Simulation summary

Q: What does PBEsol give for Cu3PS4 (space group Pm, #6) (under biaxial strain of -0.8% in the (001) plane) (remark: doubtful)?
A: The direction-averaged in-plane stress σ_ip (positive for tension) is -1.441 GPa.

Task: estimate the PBE result for W2MoO9 (space group Cmmm, #65) (+1.6% (100) biaxial strain, out-of-plane dimension fixed).
Answer: direction-averaged in-plane stress σ_ip (positive for tension) 7.067 GPa

Task: estimate the LDA result for Ga3AlAs4 (space group Cm) (-4.5% biaxial strain in the (010) plane, other dimensions held).
Answer: direction-averaged in-plane stress σ_ip (positive for tension) -9.906 GPa

Task: estimate the PBEsol result for Cd3HgTe4 (space group Cm, #8) (+2% (100) biaxial strain, out-of-plane dimension fixed).
Answer: direction-averaged in-plane stress σ_ip (positive for tension) 1.742 GPa

Q: What does PBE give for PbCd5Se6 (space group P3m1, #156) (under biaxial strain of +2.4% in the (0001) plane)?
A: The direction-averaged in-plane stress σ_ip (positive for tension) is 1.473 GPa.

Task: estimate the r2SCAN result for In3Sb (space group Pmm2, #25) (-3.6% (100) biaxial strain, out-of-plane dimension fixed).
Answer: direction-averaged in-plane stress σ_ip (positive for tension) -3.187 GPa

Q: What does PBEsol give for chalcopyrite CuBS2 (under biaxial strain of +0.5% in the (001) plane) (remark: doubtful)?
A: The direction-averaged in-plane stress σ_ip (positive for tension) is 0.780 GPa.

Q: What does LDA give for Si2GeO6 (space group C222, #21) (+2% (001) biaxial strain, out-of-plane dimension fixed)?
A: The direction-averaged in-plane stress σ_ip (positive for tension) is 4.826 GPa.